tetragonal Co4Mn2SiGe in #129 (2 + 2 superlattice) was studied in DFT (LDA), where its volumetric magnetocrystalline anisotropy Kmc (positive for easy axis, negative for easy plane) equals 0.040 MJ/m³, its orbital moment m_orb of the most strongly magnetic element equals 0.017 μB, its Hill-averaged Poisson ratio equals 0.304, its longitudinal sound velocity vl (polycrystalline) equals 6.868 km s⁻¹, its shear sound speed (polycrystalline) equals 3.647 km s⁻¹ and its Debye temperature from elastic constants equals 550.8 K.
Within DFT (LDA), tetragonal Ga2ZnCo4Fe in #123 is found to have a volumetric magnetocrystalline anisotropy Kmc (positive for easy axis, negative for easy plane) of 0.059 MJ/m³, an orbital moment m_orb of the most strongly magnetic element of 0.051 μB, a Hill-averaged Poisson ratio of 0.316, a longitudinal sound velocity vl (polycrystalline) of 6.111 km s⁻¹, a shear sound speed (polycrystalline) of 3.167 km s⁻¹ and a Debye temperature from elastic constants of 476.8 K.
Within DFT (LDA), trigonal Co2Mn2SiGe in #164 (2 + 2 superlattice) is found to have a volumetric magnetocrystalline anisotropy Kmc (positive for easy axis, negative for easy plane) of -0.181 MJ/m³, an orbital moment m_orb of the most strongly magnetic element of 0.016 μB, a Hill-averaged Poisson ratio of 0.341, a longitudinal sound velocity vl (polycrystalline) of 6.388 km s⁻¹, a shear sound speed (polycrystalline) of 3.138 km s⁻¹ and a Debye temperature from elastic constants of 473.1 K.
tetragonal GaAlCo2Rh2Mn2 in #115 (1 + 1 superlattice) was studied in DFT (LDA), where its volumetric magnetocrystalline anisotropy Kmc (positive for easy axis, negative for easy plane) equals 0.019 MJ/m³, its orbital moment m_orb of the most strongly magnetic element equals 0.033 μB, its Hill-averaged Poisson ratio equals 0.312, its longitudinal sound velocity vl (polycrystalline) equals 6.309 km s⁻¹, its shear sound speed (polycrystalline) equals 3.300 km s⁻¹ and its Debye temperature from elastic constants equals 481.0 K.